First-principles data

[DFT-PBEsol] Sc4InAlN6 (Cm), substitutional cadmium impurity at the scandium site (site 4 of 4), 25% Cd: unit cell dimension a = 16.52 angstrom, unit-cell parameter b = 3.193 angstrom, lattice parameter c = 5.388 angstrom, avg. dopant–NN distance (6 neighbors) = 2.340 angstrom, relative change in volume per atom = 2.710 %
[DFT-PBE] M'-YTaO4 (P2/c), substitutional chlorine impurity at the oxygen site (4-fold site), 1 in 16: unit cell dimension a = 5.138 angstrom, unit-cell parameter b = 6.014 angstrom, lattice parameter c = 5.380 angstrom, mean shortest interatomic distance from the doping site = 2.569 angstrom, relative change in volume per atom = 9.583 %
[rev-vdW-DF2] 3R-MoTe2, substitutional iron impurity at the molybdenum site, 25% Fe: unit cell dimension a = 3.559 angstrom, lattice parameter c = 20.68 angstrom, avg. dopant–NN distance (6 neighbors) = 2.651 angstrom, relative change in volume per atom = -1.104 %
[DFT-PBE] hcp Co: unit cell dimension a = 2.494 angstrom, lattice parameter c = 4.028 angstrom, volumetric mass density = 9.017 g/cm3, nearest-neighbor distance averaged over all atoms = 2.476 angstrom, smallest interatomic separation = 2.476 angstrom [experiment: a = 2.51, c = 4.09 Å, density 8.9 g/cm³ (hexagonal, 298 K)]
[DFT-PBEsol] RuFe2Ni (P4/mmm): unit cell dimension a = 2.980 angstrom, lattice parameter c = 5.195 angstrom, volumetric mass density = 9.769 g/cm3, nearest-neighbor distance averaged over all atoms = 2.443 angstrom, smallest interatomic separation = 2.409 angstrom
[DFT-PBEsol] InAl3N3P (Cm): unit cell dimension a = 12.58 angstrom, unit-cell parameter b = 3.321 angstrom, lattice parameter c = 6.417 angstrom
[DFT-PBEsol] theta-CuGa2, substitutional silicon impurity at the gallium site, 1 in 16: unit cell dimension a = 2.813 angstrom, lattice parameter c = 5.758 angstrom, avg. dopant–NN distance (9 neighbors) = 2.635 angstrom, relative change in volume per atom = -0.304 %
[DFT-PBEsol] shandite (Ni3Pb2S2), substitutional phosphorus impurity at the sulfur site, 12.5% P: unit cell dimension a = 5.522 angstrom, lattice parameter c = 13.57 angstrom, avg. dopant–NN distance (3 neighbors) = 2.180 angstrom, relative change in volume per atom = -0.917 %
[DFT (r2SCAN)] Mg2CdZnS4 (R3m), substitutional phosphorus impurity at the sulfur site (next to 3 Mg and 1 Zn), 1 in 16: unit cell dimension a = 3.984 angstrom, lattice parameter c = 39.55 angstrom, avg. dopant–NN distance (4 neighbors) = 2.465 angstrom, relative change in volume per atom = 0.680 %
[DFT (r2SCAN)] tetragonal InTe (I4/mcm): unit cell dimension a = 8.601 angstrom, lattice parameter c = 7.211 angstrom [experiment: a = 8.444, c = 7.136 Å (B37)]
[DFT (r2SCAN)] ThSiS (I4/mmm): unit cell dimension a = 3.911 angstrom, lattice parameter c = 17.22 angstrom
[DFT (r2SCAN)] HfZr3O8 (I-42m), Ta substituting for Zr (site 1 of 2), 1 in 12: unit cell dimension a = 5.083 angstrom, lattice parameter c = 10.42 angstrom, avg. dopant–NN distance (4 neighbors) = 1.999 angstrom, relative change in volume per atom = -0.258 %
[PBE+D3(BJ)] ordered Bi2Te0.25Se0.75 (P3m1), substitutional indium impurity at the bismuth site (site 6 of 8), 1 in 32: unit cell dimension a = 4.208 angstrom, lattice parameter c = 24.20 angstrom, avg. dopant–NN distance (6 neighbors) = 3.234 angstrom, relative change in volume per atom = -0.330 %
[PBE+D3(BJ)] WMoS2Se2 (Cm): unit cell dimension a = 12.52 angstrom, unit-cell parameter b = 3.219 angstrom, lattice parameter c = 5.559 angstrom, volumetric mass density = 7.504 g/cm3, nearest-neighbor distance averaged over all atoms = 2.441 angstrom, lattice angle β of the conventional cell = 97.38 °
[DFT-PBE] Si2CGe (P3m1), substitutional sulfur impurity at the carbon site, 1 in 9: unit cell dimension a = 3.617 angstrom, lattice parameter c = 5.946 angstrom, avg. dopant–NN distance (4 neighbors) = 2.500 angstrom, relative change in volume per atom = 4.255 %
[DFT-PBEsol] Rh3Si2, thin film exposing the (0001) face, about 10 Å thick: unit cell dimension a = 3.967 angstrom, nearest-neighbor distance averaged over all atoms = 2.393 angstrom, thickness between the outermost atoms = 8.043 angstrom
[DFT (r2SCAN)] monoclinic BaBiO3 (C2/m), substitutional nitrogen impurity at the oxygen site (3-fold site), 4.17% N: unit cell dimension a = 10.62 angstrom, unit-cell parameter b = 6.149 angstrom, lattice parameter c = 6.197 angstrom, avg. dopant–NN distance (2 neighbors) = 2.145 angstrom, relative change in volume per atom = -0.616 %
[DFT (r2SCAN)] Ru5Ir (R32): unit cell dimension a = 4.699 angstrom, lattice parameter c = 12.86 angstrom
[DFT-PBE] beta-Ge3N4 (P63/m), C substituting for N (site 2 of 2), 1 in 16: unit cell dimension a = 8.171 angstrom, lattice parameter c = 3.139 angstrom, avg. dopant–NN distance (3 neighbors) = 1.914 angstrom, relative change in volume per atom = 1.063 %
[DFT-PBEsol] TaSi4C5 (R3m): unit cell dimension a = 3.126 angstrom, lattice parameter c = 39.24 angstrom
[rev-vdW-DF2] Pb2ZnO3 (P4mm), substitutional indium impurity at the lead site (site 3 of 4), 12.5% In: unit cell dimension a = 4.005 angstrom, lattice parameter c = 13.34 angstrom, avg. dopant–NN distance (4 neighbors) = 2.230 angstrom, relative change in volume per atom = -0.644 %
[DFT-PBEsol] IrRu (R-3m), substitutional iron impurity at the ruthenium site, 1 in 16: unit cell dimension a = 2.678 angstrom, lattice parameter c = 13.18 angstrom, avg. dopant–NN distance (12 neighbors) = 2.672 angstrom, relative change in volume per atom = -0.443 %
[DFT-PBEsol] hcp Mg (P63/mmc), Si substituting for Mg, 4.17% Si: unit cell dimension a = 3.146 angstrom, lattice parameter c = 5.130 angstrom, avg. dopant–NN distance (12 neighbors) = 3.080 angstrom, relative change in volume per atom = -2.241 %
[DFT-PBEsol] TiGe2 (Immm): unit cell dimension a = 3.074 angstrom, unit-cell parameter b = 3.515 angstrom, lattice parameter c = 8.709 angstrom, volumetric mass density = 6.816 g/cm3, nearest-neighbor distance averaged over all atoms = 2.729 angstrom, smallest interatomic separation = 2.729 angstrom [experiment: TiGe2 (TiSi2 type, Fddd): density 6.69 g/cm³ (X-ray)]